Relaxed structures from a DFT study of the reaction Si-H + NH3 → Si-NH2 + H2 of one molecule with one Si-H bond in silicon-rich hydrogenated amorphous silicon nitride (SiN:H) with 13% H (modelled as Si52N56H16)

They can include metastable forms, forms that only their symmetry keeps from distorting, and reference structures, such as a clean host or a free molecule. Many lattices were held, and may come from another functional. Learned potentials proposed many of the starting structures, and made any amorphous part.

A cell of the film after the reaction, with the volatile product taken out (17 H, 57 N and 52 Si atoms), relaxed in r2SCAN+rVV10:
126
Lattice="10.9977 -0.0205 -0.093 -0.0211 11.4647 -0.0557 -0.0921 -0.0551 11.6884" pbc="T T T"
N 9.91 7.24 -0.03
N 7.256 10.8 -0.023
Si 2.059 4.756 0.122
N 1.207 1.175 0.285
Si 5.2 3.775 0.329
N 3.035 8.487 0.275
Si 8.884 11.176 0.377
Si 5.889 11.424 0.834
N 8.883 1.401 0.932
Si 7.469 5.688 0.926
Si 7.817 2.8 1.004
Si 8.851 8.235 0.991
Si 4.607 8.609 0.97
H 4.466 2.751 1.112
N 8.694 4.33 1.081
Si 1.588 8.344 1.235
N 0.992 9.991 1.22
N 5.8 5.162 1.299
N 3.07 4.824 1.648
N 9.325 9.851 1.594
N 4.937 10.193 1.638
Si 1.123 1.591 1.96
N 8.032 7.005 2.01
N 0.797 3.34 2.106
Si 10.185 4.156 2.155
Si 4.482 5.795 2.209
N 4.366 7.54 2.344
Si 10.807 10.294 2.357
N 6.924 2.652 2.546
N 10.9 0.548 2.558
Si 9.447 1.37 2.581
Si 6.657 0.972 2.885
Si 2.23 3.961 2.94
N 10.311 5.712 2.881
N 1.644 7.782 2.861
Si 4.303 10.951 3.087
N 9.532 2.97 3.204
N 8.261 0.508 3.419
Si 8.72 6.277 3.442
Si 2.745 1.16 3.59
Si 3.213 8.125 3.582
Si 0.728 6.495 3.695
H 0.02 9.65 3.743
Si 7.953 3.321 3.802
N 7.587 4.99 3.923
N 4.637 5.443 3.883
N 3.093 2.828 4.048
N 1.827 5.22 3.98
N 3.58 9.709 4.036
N 5.551 0.365 4.099
H 6.749 8.293 4.504
Si 6.064 5.146 4.793
Si 3.215 5.695 4.835
N 9.014 7.185 4.912
N 2.311 0.361 5.132
Si 8.487 0.799 5.083
N 3.037 7.339 5.116
N 7.953 2.448 5.305
H 9.898 0.642 5.459
N 5.565 3.643 5.524
Si 3.847 3.235 5.625
Si 10.597 6.617 5.595
Si 7.462 7.609 5.611
Si 3.117 10.37 5.576
N 7.471 11.062 5.725
Si 5.875 0.116 5.814
H 9.518 9.62 5.753
H 10.295 5.199 5.967
H -0.018 10.622 6.044
N 6.489 6.26 6.071
H 0.695 2.184 6.184
N 3.285 4.767 6.212
Si 1.835 1.306 6.523
Si 6.77 2.885 6.462
N 4.582 10.657 6.464
Si 2.29 7.704 6.621
N 2.133 9.4 6.634
Si 8.458 10.069 6.643
N 6.106 1.427 6.948
N 3.274 2.2 6.918
N 0.662 7.19 6.98
N 7.627 8.607 6.995
Si 0.685 10.218 7.246
N 7.121 4.031 7.725
Si 3.957 5.354 7.673
Si 6.271 5.58 7.675
N 1.441 0.225 7.841
N 3.314 6.968 7.811
N 8.928 11.047 8.003
H 8.305 0.353 8.229
H 9.904 5.594 8.155
Si 4.606 10.549 8.241
H 7.96 3.942 8.294
N 10.702 9.27 8.323
Si 6.918 8.388 8.512
Si 5.646 1.17 8.591
Si 3.691 2.493 8.614
Si 0.072 7.59 8.587
N 9.811 6.433 8.723
N 5.264 8.963 8.691
N 3.527 4.177 8.88
H 8.821 6.629 8.882
N 6.84 6.704 8.946
Si 4.03 7.794 9.139
Si 2.531 -0.013 9.18
Si 9.451 10.057 9.301
H 6.839 1.31 9.472
N 7.997 9.081 9.671
N 2.697 1.645 9.751
H 0.258 2.658 10.002
N 1.071 7.548 10.018
N 4.536 6.395 10.15
N 1.803 10.382 10.276
Si 3.77 4.875 10.443
Si 2.358 8.716 10.354
H 6.774 2.833 10.498
Si 6.174 6.633 10.657
Si 1.491 2.394 10.814
N 9.99 10.805 10.792
H 9.257 6.892 10.855
Si 7.267 9.085 11.261
N 6.555 2.925 11.482
Si 0.487 6.798 11.523
N 5.801 8.207 11.487
Si 0.692 10.934 11.474
H 4.949 0.609 11.598

A cell of the film after the reaction, with the volatile product taken out (17 H, 57 N and 52 Si atoms), relaxed in r2SCAN+rVV10:
126
Lattice="10.9977 -0.0205 -0.093 -0.0211 11.4647 -0.0557 -0.0921 -0.0551 11.6884" pbc="T T T"
N 9.907 7.237 -0.032
N 7.254 10.795 -0.023
Si 2.057 4.749 0.123
N 1.204 1.169 0.285
Si 5.199 3.77 0.329
N 3.033 8.482 0.277
Si 8.882 11.17 0.377
Si 5.888 11.419 0.835
N 8.882 1.395 0.932
Si 7.47 5.684 0.925
Si 7.816 2.795 1.004
Si 8.85 8.229 0.99
Si 4.605 8.603 0.971
H 4.464 2.745 1.112
N 8.694 4.325 1.082
Si 1.586 8.338 1.237
N 0.99 9.985 1.22
N 5.799 5.156 1.298
N 3.068 4.818 1.648
N 9.322 9.847 1.594
N 4.936 10.188 1.638
Si 1.121 1.585 1.96
N 8.032 7 2.011
N 0.796 3.334 2.106
Si 10.184 4.151 2.155
Si 4.481 5.789 2.209
N 4.365 7.534 2.345
Si 10.805 10.288 2.357
N 6.923 2.647 2.547
N 10.899 0.543 2.56
Si 9.445 1.365 2.581
Si 6.656 0.968 2.886
Si 2.229 3.955 2.94
N 10.311 5.707 2.881
N 1.643 7.777 2.863
Si 4.302 10.945 3.088
N 9.532 2.965 3.205
N 8.26 0.503 3.42
Si 8.719 6.272 3.442
Si 2.744 1.154 3.591
Si 3.213 8.119 3.583
Si 0.727 6.489 3.697
H 0.017 9.644 3.743
Si 7.952 3.316 3.803
N 7.586 4.985 3.924
N 4.636 5.437 3.883
N 3.091 2.822 4.049
N 1.826 5.214 3.98
N 3.58 9.703 4.037
N 5.55 0.36 4.1
H 6.747 8.287 4.504
Si 6.063 5.14 4.794
Si 3.214 5.689 4.836
N 9.012 7.178 4.914
N 2.309 0.355 5.132
Si 8.486 0.794 5.083
N 3.036 7.333 5.117
N 7.952 2.443 5.306
H 9.896 0.637 5.46
N 5.564 3.638 5.524
Si 3.845 3.229 5.625
Si 10.595 6.61 5.598
Si 7.461 7.603 5.611
Si 3.116 10.365 5.577
N 7.469 11.057 5.726
Si 5.874 0.11 5.814
H 9.516 9.613 5.753
H 10.293 5.192 5.969
H -0.02 10.614 6.043
N 6.487 6.254 6.072
H 0.693 2.178 6.183
N 3.283 4.761 6.212
Si 1.833 1.3 6.523
Si 6.768 2.88 6.463
N 4.58 10.652 6.465
Si 2.289 7.698 6.622
N 2.132 9.394 6.635
Si 8.456 10.063 6.643
N 6.104 1.421 6.949
N 3.272 2.194 6.919
N 0.661 7.184 6.981
N 7.625 8.602 6.996
Si 0.682 10.211 7.246
N 7.118 4.026 7.725
Si 3.955 5.348 7.673
Si 6.269 5.574 7.675
N 1.439 0.219 7.842
N 3.312 6.963 7.812
N 8.927 11.041 8.003
H 8.306 0.348 8.228
H 9.921 5.568 8.2
Si 4.604 10.543 8.242
H 7.956 3.935 8.297
N 10.699 9.264 8.323
Si 6.916 8.382 8.513
Si 5.644 1.165 8.591
Si 3.688 2.488 8.614
Si 0.071 7.585 8.589
N 9.809 6.428 8.731
N 5.262 8.958 8.692
N 3.524 4.171 8.881
H 8.815 6.623 8.866
N 6.838 6.698 8.945
Si 4.029 7.787 9.14
Si 2.529 -0.019 9.18
Si 9.448 10.051 9.302
H 6.836 1.305 9.472
N 7.995 9.076 9.672
N 2.695 1.639 9.751
H 0.258 2.652 10.001
N 1.071 7.542 10.018
N 4.535 6.389 10.152
N 1.801 10.375 10.277
Si 3.768 4.87 10.444
Si 2.357 8.71 10.355
H 6.764 2.806 10.499
Si 6.174 6.627 10.658
Si 1.489 2.388 10.815
H 9.266 6.906 10.838
N 9.988 10.8 10.792
Si 7.264 9.081 11.261
N 6.555 2.921 11.483
Si 0.486 6.793 11.524
N 5.799 8.202 11.487
Si 0.69 10.928 11.475
H 4.948 0.605 11.599

A cell of the film with the gas or its products, at a minimum along the reaction's path (19 H, 57 N and 52 Si atoms), relaxed in r2SCAN+rVV10:
128
Lattice="10.9977 -0.0205 -0.093 -0.0211 11.4647 -0.0557 -0.0921 -0.0551 11.6884" pbc="T T T"
Si 1.994 4.724 0.068
N 1.153 1.143 0.219
N 2.983 8.451 0.242
Si 5.122 3.735 0.261
Si 8.827 11.141 0.288
N 8.824 1.371 0.844
Si 7.387 5.646 0.8
Si 5.832 11.382 0.755
Si 7.749 2.761 0.906
Si 8.785 8.204 0.876
Si 4.565 8.563 0.915
H 4.382 2.718 1.05
N 8.623 4.293 0.983
N 5.724 5.119 1.224
Si 1.533 8.31 1.207
N 0.929 9.957 1.158
N 9.256 9.818 1.506
N 2.981 4.809 1.601
N 4.893 10.151 1.572
Si 1.063 1.564 1.893
N 7.947 6.963 1.857
N 0.724 3.315 2.041
Si 10.11 4.144 2.061
Si 4.411 5.758 2.142
N 4.316 7.5 2.291
Si 10.732 10.263 2.283
N 6.853 2.607 2.448
N 10.835 0.522 2.482
Si 9.385 1.349 2.493
Si 6.599 0.928 2.799
N 10.226 5.689 2.811
N 1.576 7.752 2.832
Si 2.134 3.96 2.894
Si 4.247 10.913 3.016
N 9.462 2.955 3.125
N 8.206 0.484 3.334
Si 8.611 6.261 3.297
Si 2.685 1.133 3.524
Si 3.153 8.085 3.528
H 10.931 9.605 3.581
Si 7.862 3.292 3.695
Si 0.59 6.511 3.73
N 7.496 4.955 3.82
N 4.54 5.39 3.814
N 5.499 0.329 4.022
N 3.002 2.808 3.994
N 1.7 5.196 3.965
N 3.53 9.673 3.968
H 6.535 8.319 4.446
Si 5.981 5.113 4.71
N 8.844 7.205 4.693
Si 3.126 5.66 4.78
Si 8.438 0.778 4.995
H 10.561 4.187 4.957
N 2.268 0.325 5.069
N 2.987 7.303 5.064
N 7.902 2.434 5.214
H 9.852 0.637 5.368
N 5.5 3.605 5.442
Si 7.331 7.608 5.48
Si 3.07 10.325 5.509
Si 3.783 3.209 5.56
N 7.433 11.039 5.639
Si 5.829 0.074 5.734
Si 10.308 6.677 5.715
H 9.487 9.577 5.687
N 10.338 4.711 5.812
N 6.408 6.231 5.977
H -0.059 10.627 5.989
H 0.655 2.128 6.132
H 9.445 4.352 6.168
N 3.219 4.735 6.161
Si 6.709 2.851 6.372
N 4.537 10.618 6.395
Si 1.809 1.26 6.466
H 0.076 4.504 6.582
Si 2.248 7.654 6.579
N 2.077 9.356 6.561
Si 8.408 10.031 6.556
N 6.06 1.391 6.865
N 3.23 2.17 6.857
H 9.36 6.636 6.883
N 7.539 8.591 6.881
N 0.662 7.085 6.978
Si 0.651 10.196 7.179
N 7.107 4.011 7.604
Si 3.926 5.323 7.614
Si 6.239 5.556 7.589
N 3.312 6.946 7.749
N 1.418 0.192 7.785
N 8.889 11.011 7.913
H 8.25 0.301 8.146
Si 4.575 10.508 8.175
H 7.882 3.886 8.251
N 10.69 9.256 8.257
Si 6.894 8.34 8.419
Si 5.606 1.137 8.51
Si 3.651 2.464 8.554
Si 0.074 7.584 8.557
N 5.239 8.935 8.632
N 3.468 4.146 8.819
H 9.885 6.766 8.826
N 6.793 6.667 8.861
Si 4.005 7.767 9.083
Si 2.483 11.413 9.072
Si 9.414 10.025 9.216
H 6.809 1.29 9.376
N 7.957 9.058 9.575
N 2.668 1.609 9.696
H 0.231 2.618 9.917
N 1.06 7.512 9.991
N 4.486 6.355 10.088
N 1.773 10.348 10.226
Si 2.337 8.682 10.317
H 6.66 2.748 10.414
Si 3.705 4.847 10.383
Si 6.13 6.593 10.56
H 9.246 7.045 10.648
Si 1.453 2.357 10.75
N 9.944 10.775 10.711
Si 7.206 9.063 11.155
N 6.475 2.889 11.399
N 5.75 8.17 11.409
Si 0.643 10.898 11.409
H 4.879 0.566 11.529
Si 0.439 6.775 11.485
N 9.754 7.164 11.53
N 7.104 10.722 11.567

A cell of the film with the gas or its products, at a minimum along the reaction's path (19 H, 57 N and 52 Si atoms), relaxed in r2SCAN+rVV10:
128
Lattice="10.9977 -0.0205 -0.093 -0.0211 11.4647 -0.0557 -0.0921 -0.0551 11.6884" pbc="T T T"
Si 1.968 4.703 -0.033
N 2.935 8.415 0.116
N 1.163 1.1 0.164
Si 5.112 3.727 0.175
Si 8.797 11.126 0.218
Si 7.379 5.638 0.746
Si 5.795 11.374 0.676
N 8.797 1.352 0.772
Si 7.727 2.748 0.843
Si 8.753 8.178 0.807
Si 4.511 8.554 0.808
N 8.605 4.276 0.914
H 4.372 2.702 0.952
N 5.709 5.111 1.145
Si 1.489 8.28 1.079
N 0.9 9.926 1.069
N 9.232 9.79 1.428
N 2.976 4.775 1.495
N 4.84 10.14 1.475
Si 1.039 1.529 1.828
N 7.942 6.953 1.832
N 0.71 3.282 1.953
Si 10.095 4.103 1.991
Si 4.392 5.746 2.055
N 4.274 7.491 2.188
Si 10.709 10.231 2.2
N 10.806 0.488 2.405
Si 9.357 1.319 2.421
N 6.832 2.601 2.385
Si 6.566 0.921 2.726
N 10.219 5.665 2.709
N 1.553 7.723 2.703
Si 2.14 3.91 2.788
Si 4.214 10.897 2.93
N 9.442 2.921 3.043
N 8.17 0.458 3.257
Si 8.622 6.232 3.264
Si 2.664 1.111 3.446
Si 3.118 8.073 3.429
Si 0.634 6.441 3.532
H 10.916 9.567 3.494
Si 7.861 3.274 3.639
N 4.541 5.401 3.732
N 7.497 4.944 3.76
N 1.728 5.164 3.832
N 5.464 0.31 3.942
N 3.011 2.782 3.897
N 3.491 9.656 3.883
H 6.629 8.272 4.352
Si 5.975 5.104 4.637
Si 3.116 5.648 4.685
N 8.906 7.164 4.719
Si 8.401 0.752 4.92
N 2.24 0.315 4.987
N 2.92 7.29 4.966
N 7.865 2.401 5.141
H 9.814 0.602 5.29
N 5.48 3.601 5.367
Si 10.479 6.606 5.412
Si 7.362 7.58 5.441
Si 3.038 10.318 5.426
Si 3.767 3.192 5.471
H 9.46 9.591 5.61
N 7.391 11.009 5.564
Si 5.796 0.063 5.655
H 10.15 5.191 5.789
H 10.916 10.608 5.8
N 6.404 6.222 5.909
H 0.628 2.142 6.031
N 3.194 4.72 6.061
Si 6.687 2.84 6.301
N 4.505 10.603 6.31
Si 1.769 1.266 6.375
Si 2.166 7.66 6.47
N 2.045 9.359 6.482
Si 8.386 10.029 6.491
N 6.027 1.378 6.788
N 3.206 2.158 6.768
N 0.509 7.181 6.813
N 7.564 8.558 6.835
Si 0.612 10.203 7.095
H 10.807 4.725 7.527
Si 3.881 5.315 7.515
Si 6.203 5.541 7.518
N 7.044 3.987 7.559
N 1.385 0.197 7.696
N 3.193 6.914 7.658
N 8.839 11.023 7.845
H 8.189 0.304 8.074
H 7.921 3.941 8.075
Si 4.538 10.488 8.086
N 10.654 9.282 8.174
Si 5.577 1.116 8.433
Si -0.054 7.572 8.442
Si 6.862 8.323 8.355
Si 3.626 2.443 8.464
H 1.166 4.591 8.508
N 5.189 8.897 8.524
N 0.178 4.855 8.568
H 9.616 6.95 8.557
N 3.442 4.13 8.723
N 6.769 6.648 8.791
H 10.729 4.118 9.047
Si 3.937 7.745 8.975
Si 2.447 11.4 8.979
Si 9.378 10.034 9.139
H 6.77 1.264 9.311
N 7.915 9.059 9.508
N 2.639 1.595 9.61
H 0.161 2.463 9.907
N 0.95 7.512 9.874
N 4.448 6.346 9.984
N 1.732 10.336 10.131
Si 2.257 8.66 10.196
H 6.691 2.813 10.337
Si 3.686 4.83 10.29
Si 6.092 6.584 10.485
H 9.18 7.019 10.559
N 9.913 10.768 10.64
Si 1.429 2.307 10.689
Si 7.171 9.047 11.09
N 6.462 2.873 11.322
N 5.709 8.16 11.322
Si 0.616 10.877 11.329
H 4.856 0.559 11.44
Si 0.38 6.74 11.365
N 9.69 7.111 11.443
N 7.074 10.702 11.509

A cell of the film with the gas or its products, at a minimum along the reaction's path (19 H, 57 N and 52 Si atoms), relaxed in r2SCAN+rVV10:
128
Lattice="10.9977 -0.0205 -0.093 -0.0211 11.4647 -0.0557 -0.0921 -0.0551 11.6884" pbc="T T T"
N 7.209 10.767 -0.113
Si 2.012 4.715 0.031
N 1.156 1.145 0.193
Si 5.154 3.742 0.236
N 2.991 8.459 0.195
Si 8.836 11.144 0.287
Si 5.838 11.385 0.74
N 8.836 1.369 0.844
Si 7.426 5.657 0.83
Si 7.767 2.764 0.903
Si 8.802 8.197 0.896
Si 4.564 8.57 0.887
H 4.427 2.709 1.013
N 8.647 4.292 0.99
N 0.942 9.965 1.128
N 5.756 5.125 1.211
Si 1.545 8.324 1.153
N 3.031 4.779 1.547
N 9.277 9.816 1.502
N 4.892 10.154 1.549
Si 1.073 1.555 1.869
N 8 6.968 1.926
N 0.747 3.303 2.018
Si 10.138 4.12 2.061
Si 4.437 5.756 2.119
N 4.321 7.501 2.259
Si 10.756 10.262 2.267
N 6.867 2.609 2.443
N 10.849 0.517 2.472
Si 9.396 1.339 2.494
Si 6.604 0.93 2.788
Si 2.185 3.929 2.841
N 10.276 5.678 2.775
N 1.601 7.766 2.771
Si 4.253 10.914 2.994
N 9.478 2.941 3.124
N 8.208 0.474 3.327
Si 8.683 6.223 3.353
Si 2.696 1.123 3.496
Si 3.166 8.089 3.496
Si 0.689 6.478 3.601
Si 7.881 3.276 3.7
H -0.031 9.616 3.652
N 7.53 4.945 3.825
N 4.59 5.41 3.795
N 1.798 5.203 3.861
N 3.533 9.673 3.944
N 5.501 0.323 4.005
N 3.034 2.794 3.955
H 6.785 8.21 4.418
Si 6.011 5.104 4.707
Si 3.168 5.667 4.741
N 8.998 7.042 4.87
N 2.269 0.326 5.04
Si 8.424 0.757 4.993
N 2.978 7.307 5.036
N 7.888 2.41 5.212
H 10.018 4.157 5.33
H 9.835 0.614 5.372
N 5.501 3.597 5.421
Si 3.788 3.205 5.528
Si 10.588 6.508 5.515
Si 7.453 7.517 5.549
Si 3.063 10.326 5.483
N 7.417 11 5.622
Si 5.82 0.056 5.717
H 9.483 9.573 5.665
N 10.443 4.842 5.95
H 10.924 10.632 5.867
N 6.431 6.202 5.993
H 0.652 2.136 6.085
N 3.216 4.736 6.119
Si 1.802 1.273 6.429
Si 6.692 2.834 6.37
H 0.293 4.465 6.442
N 4.526 10.601 6.373
Si 2.213 7.666 6.54
N 2.054 9.363 6.527
Si 8.409 10.016 6.548
N 6.047 1.366 6.845
N 3.228 2.174 6.826
N 0.575 7.143 6.931
N 7.61 8.54 6.916
Si 0.638 10.222 7.148
H 8.93 5.563 7.216
Si 3.897 5.322 7.582
Si 6.212 5.525 7.602
N 7 3.941 7.67
H 8.632 6.056 7.692
N 3.251 6.937 7.726
N 1.418 0.206 7.753
N 8.856 11.015 7.902
H 8.209 0.301 8.122
H 7.901 3.902 8.143
N 10.685 9.303 8.24
Si 4.568 10.501 8.152
Si 6.893 8.326 8.434
Si 5.599 1.128 8.495
Si 3.649 2.46 8.524
Si 0.039 7.635 8.534
N 5.233 8.919 8.599
N 3.466 4.143 8.789
H 9.826 6.869 8.79
N 6.769 6.656 8.874
Si 3.991 7.758 9.047
Si 2.5 -0.047 9.096
Si 9.398 10.045 9.208
H 6.791 1.268 9.374
N 7.957 9.052 9.586
N 2.664 1.611 9.669
H 0.223 2.62 9.897
N 1.041 7.524 9.95
N 4.474 6.363 10.075
N 1.766 10.353 10.193
Si 2.331 8.691 10.273
H 6.746 2.861 10.394
Si 3.717 4.84 10.352
Si 6.121 6.594 10.57
Si 1.448 2.359 10.721
H 9.229 7.033 10.66
N 9.942 10.782 10.7
Si 7.218 9.052 11.17
N 6.508 2.891 11.379
N 5.754 8.172 11.401
Si 0.644 10.906 11.381
H 4.896 0.566 11.503
Si 0.442 6.773 11.453
N 9.756 7.153 11.53

A cell of the film after the reaction, with the volatile product taken out (17 H, 57 N and 52 Si atoms), relaxed in r2SCAN+rVV10:
126
Lattice="10.9977 -0.0205 -0.093 -0.0211 11.4647 -0.0557 -0.0921 -0.0551 11.6884" pbc="T T T"
Si 2.024 4.709 0.032
N 1.175 1.132 0.192
Si 5.164 3.739 0.233
N 2.985 8.428 0.185
Si 8.842 11.137 0.278
Si 5.841 11.38 0.734
N 8.841 1.362 0.831
Si 7.429 5.651 0.818
Si 7.775 2.76 0.895
Si 8.802 8.192 0.88
Si 4.563 8.56 0.875
H 4.433 2.71 1.012
N 8.653 4.288 0.98
N 0.949 9.947 1.126
N 5.76 5.123 1.209
Si 1.54 8.299 1.154
N 9.281 9.807 1.491
N 4.889 10.148 1.537
N 3.028 4.782 1.557
Si 1.083 1.549 1.867
N 7.998 6.964 1.906
N 0.755 3.298 2.013
Si 10.144 4.116 2.056
Si 4.441 5.754 2.118
N 4.321 7.498 2.254
Si 10.76 10.251 2.259
N 6.872 2.606 2.435
N 10.856 0.507 2.459
Si 9.404 1.331 2.479
Si 6.611 0.925 2.781
Si 2.186 3.923 2.849
N 10.272 5.672 2.777
N 1.595 7.74 2.778
Si 4.259 10.906 2.989
N 9.484 2.931 3.104
N 8.217 0.471 3.317
Si 8.681 6.234 3.337
Si 2.706 1.119 3.496
Si 3.165 8.081 3.493
Si 0.674 6.454 3.63
H -0.031 9.61 3.647
Si 7.895 3.276 3.686
N 7.542 4.946 3.824
N 4.592 5.405 3.793
N 1.782 5.179 3.892
N 3.539 9.665 3.942
N 5.51 0.319 4
N 3.05 2.789 3.955
H 6.722 8.261 4.414
Si 6.02 5.107 4.701
Si 3.17 5.656 4.747
N 8.972 7.116 4.817
N 2.281 0.323 5.041
Si 8.445 0.76 4.981
N 2.981 7.298 5.03
N 7.916 2.417 5.202
H 9.857 0.612 5.354
N 5.522 3.599 5.423
Si 3.808 3.198 5.529
Si 10.525 6.549 5.544
Si 7.428 7.561 5.517
Si 3.082 10.326 5.483
N 7.434 11.014 5.619
Si 5.838 0.069 5.714
H 9.445 4.394 5.746
H 9.5 9.593 5.663
N 6.443 6.222 5.976
H -0.046 10.638 5.952
H 0.672 2.144 6.092
N 3.242 4.727 6.123
N 10.114 5.013 6.192
Si 1.817 1.27 6.432
Si 6.727 2.845 6.363
N 4.547 10.609 6.369
Si 2.232 7.665 6.537
N 2.084 9.364 6.536
Si 8.426 10.031 6.546
H 10.867 4.476 6.612
N 6.073 1.381 6.847
N 3.25 2.164 6.826
N 0.594 7.161 6.909
N 7.617 8.556 6.901
Si 0.657 10.214 7.147
N 7.094 3.985 7.624
Si 3.926 5.314 7.582
Si 6.249 5.536 7.585
N 3.268 6.927 7.719
N 1.431 0.201 7.755
N 8.874 11.025 7.902
H 8.027 3.996 8.034
H 8.229 0.313 8.125
Si 4.587 10.497 8.148
N 10.687 9.294 8.232
Si 6.911 8.324 8.42
Si 5.623 1.125 8.495
Si 3.669 2.45 8.524
Si 0.022 7.617 8.506
N 5.245 8.909 8.59
H 9.786 6.82 8.661
N 3.492 4.134 8.789
N 6.816 6.651 8.855
Si 4 7.752 9.04
Si 2.494 11.406 9.04
Si 9.41 10.046 9.202
H 6.812 1.267 9.375
N 7.966 9.056 9.575
N 2.684 1.6 9.669
H 0.244 2.61 9.896
N 1.017 7.502 9.932
N 4.5 6.353 10.052
N 1.775 10.337 10.188
Si 3.733 4.837 10.35
Si 2.321 8.665 10.263
H 6.766 2.888 10.39
Si 6.143 6.588 10.552
H 9.224 7.021 10.639
Si 1.468 2.348 10.721
N 9.954 10.776 10.697
Si 7.22 9.051 11.157
N 6.514 2.887 11.372
Si 0.434 6.756 11.443
N 5.758 8.165 11.388
Si 0.657 10.893 11.38
H 4.902 0.566 11.499
N 9.748 7.138 11.512
N 7.12 10.708 11.567

A cell of the film with the gas or its products, at a minimum along the reaction's path (19 H, 57 N and 52 Si atoms), relaxed in r2SCAN+rVV10:
128
Lattice="10.9977 -0.0205 -0.093 -0.0211 11.4647 -0.0557 -0.0921 -0.0551 11.6884" pbc="T T T"
N 9.86 7.208 -0.052
N 7.271 10.776 0.08
Si 2.038 4.746 0.151
N 1.138 1.173 0.292
N 3.01 8.442 0.303
Si 5.244 3.857 0.353
Si 8.874 11.156 0.436
H 3.37 0.17 0.533
N 4.055 0.926 0.626
Si 5.704 11.337 0.699
N 8.889 1.401 0.941
Si 7.472 5.708 0.936
Si 7.791 2.772 1.014
Si 8.843 8.224 1.014
Si 4.588 8.566 1.012
N 8.66 4.314 1.091
H 4.576 2.996 1.309
N 5.798 5.231 1.324
Si 1.563 8.333 1.27
N 1.002 9.998 1.252
H 3.736 1.545 1.37
N 9.352 9.81 1.64
N 3.026 4.821 1.683
N 4.902 10.12 1.709
Si 1.073 1.586 1.978
N 8.033 7 2.035
N 0.759 3.33 2.123
Si 10.142 4.136 2.176
Si 4.451 5.782 2.249
N 4.316 7.511 2.39
Si 10.814 10.281 2.402
N 6.888 2.619 2.54
N 10.872 0.539 2.592
Si 9.411 1.355 2.598
Si 6.602 0.912 2.808
N 10.278 5.688 2.907
N 1.598 7.759 2.893
Si 2.191 3.941 2.968
Si 4.284 10.889 3.14
N 9.492 2.953 3.226
N 8.211 0.475 3.396
Si 8.687 6.255 3.467
Si 2.702 1.114 3.637
Si 3.165 8.095 3.625
Si 0.688 6.466 3.732
Si 7.9 3.289 3.805
H 0.06 9.667 3.796
N 7.548 4.965 3.94
N 4.596 5.415 3.918
N 1.785 5.188 4.019
N 5.521 0.341 4.102
N 3.053 2.794 4.072
N 3.539 9.669 4.095
H 6.714 8.287 4.535
Si 6.032 5.126 4.822
Si 3.173 5.666 4.873
N 8.977 7.163 4.934
Si 8.432 0.76 5.06
N 2.274 0.334 5.177
N 2.967 7.306 5.157
N 7.908 2.41 5.302
H 9.847 0.607 5.428
N 5.534 3.621 5.546
Si 3.822 3.212 5.649
Si 10.545 6.583 5.632
Si 7.43 7.594 5.635
Si 3.083 10.341 5.624
N 7.433 11.023 5.725
Si 5.841 0.093 5.819
H 9.507 9.62 5.789
H 10.228 5.178 6.032
N 6.457 6.245 6.094
H -0.041 10.658 6.074
H 0.671 2.175 6.214
N 3.254 4.739 6.246
Si 6.746 2.858 6.473
N 4.553 10.635 6.49
Si 1.809 1.297 6.557
Si 2.229 7.678 6.665
N 2.085 9.379 6.677
Si 8.429 10.059 6.665
N 3.254 2.179 6.946
N 6.08 1.401 6.962
N 0.583 7.18 7.031
N 7.627 8.581 7.023
Si 0.653 10.234 7.273
N 7.109 4.006 7.732
Si 3.939 5.335 7.699
Si 6.262 5.559 7.701
N 3.267 6.941 7.843
N 1.422 0.226 7.881
N 8.877 11.05 8.024
H 8.24 0.345 8.242
H 8.012 3.976 8.203
Si 4.603 10.523 8.272
N 10.686 9.316 8.359
Si 6.92 8.348 8.542
Si 5.638 1.137 8.607
Si 3.68 2.473 8.635
Si 0.027 7.643 8.629
N 5.253 8.927 8.697
H 9.799 6.825 8.781
N 3.515 4.154 8.913
N 6.832 6.672 8.971
Si 2.521 -0.039 9.2
Si 4.013 7.776 9.153
Si 9.405 10.068 9.328
H 6.83 1.291 9.483
N 7.969 9.079 9.701
N 2.679 1.633 9.785
H 0.22 2.652 9.97
N 1.031 7.534 10.048
N 4.518 6.386 10.167
N 1.799 10.372 10.323
Si 2.343 8.692 10.383
H 6.792 2.935 10.512
Si 3.753 4.873 10.466
Si 6.165 6.621 10.671
Si 1.426 2.391 10.814
H 9.235 7.036 10.77
N 9.963 10.782 10.825
H 5.043 10.96 10.984
Si 7.248 9.086 11.301
H 3.891 1.385 11.426
N 6.512 2.874 11.487
N 5.791 8.177 11.526
Si 0.648 10.917 11.492
Si 0.453 6.791 11.56
